Calculated properties

- bare Ni(111), surface Ni atom (bonded to 9 Ni, and to Zn of the adsorbate; level with the adsorbate-free surface's top heavy atom; one of 3 alike) beside the adsorbed product of the step ZnEt2 → ZnEt* + Et*, coverage 1.20 per nm²: r2SCAN on r2SCAN+rVV10 geometries (remark: the product may have lower forms) net Bader charge of the nickel atom in the ground state -0.11 e, Bader charge on core-ionised Ni, counting the hole's positive charge 0.08 e, ground-state spin moment localized on Ni 0.60 μ_B, local spin magnetic moment on Ni in the core-hole state -0.04 μ_B
- RhAl [Pm-3m], Ni diffusion via vacancies, on Al's site, paired with a vacancy of Al: r²SCAN Bader charge of Ni in the lowest-energy configuration 0.14 e, magnetic moment of Ni in the lowest-energy state 0.84 μ_B, relaxation volume in the lowest-energy state -7.9 Å³, minimum Ni-Rh distance in the ground state 2.59 Å, minimum Ni-Al distance in the ground state 2.92 Å
- an extra Ni atom in amorphous silicon oxycarbide with 9% C and no H, charge +1, mean over cells' lowest sites: r²SCAN (remark: the glass is a bond-switching model) net Bader charge of Ni 0.77 e, total magnetic moment 1 μ_B
- an extra Ni atom in densified amorphous SiO2, charge 0, mean over cells: r²SCAN (remark: the glass is a bond-switching model) Ni Bader charge, initial configuration of migration 0.45 e, total magnetic moment in the initial state of migration 1 μ_B, NN distance of Ni (initial state, IS, of the migration path) 1.81 Å, E_strain(IS) of the amorphous host, migration 4.89 eV